First-principles data

Task: estimate the r2SCAN result for Ti4Ni3 (space group P6/mmm).
Answer: average DOS within approximately ±0.2 eV of the Fermi level 0.962 states/eV per atom